TiAlN2 (I41/amd), interstitial Cl, most stable site, Cl taken from HCl with release of H2 | RPBE on rescaled r2SCAN geometries (remark: not checked against measurements; the small cell strains the interstitial, raising its energy) | E$_{sol}$ (no ZPE): 8.15 eV | zero-point-corrected dissolution energy (zero-point term from r²SCAN): 8.17 eV
MoN (Pnma), Cr incorporated on the Mo sublattice, Δμ$_{i}$ ≤ 0 and vacancy E$_{f}$ ≥ 0 as the only bounds on the rich limits, no limits from other compounds | RPBE on r2SCAN geometries (remark: not checked against measurements; the perfect host can distort, which makes this less sure) | heat of solution of bulk chromium at the Mo-rich limit: 0.08 eV | heat of solution of bulk chromium at the N-rich limit: -0.36 eV
Ni$_{2}$Si (Pnma), vanadium interstitial | PBEsol on r2SCAN geometries (remark: not checked against measurements; it pushes an atom of Ni off its site) | solution energy of V relative to bulk V: 3.57 eV
RhAl (Pm$\bar{3}$m), Ti incorporated on the Rh sublattice, Δμ$_{i}$ ≤ 0 and vacancy E$_{f}$ ≥ 0 as the only bounds on the rich limits, no limits from other compounds | PBEsol on r2SCAN geometries (remark: not checked against measurements) | heat of solution of bulk titanium at the Rh-rich limit: 2.31 eV | heat of solution of bulk titanium at the Al-rich limit: 0.37 eV